PBEsol+DMFT gives the (001) surface of CaFeGe2O6 (space group C2/c) (10.4 Å film) a largest paramagnetic-state d-shell local moment at long times of 3.869 μ_B and a largest instantaneous d-electron local moment of 3.887 μ_B.

PBEsol+DMFT gives Ca substituting for Ba (Ca_Ba) (site 2 of 2) in Ba3FeSn2O9 (barium iron tin oxide) (space group P-3m1) (1 in 9) a largest paramagnetic-state d-shell local moment at long times of 3.934 μ_B and a largest instantaneous d-electron local moment of 4.070 μ_B.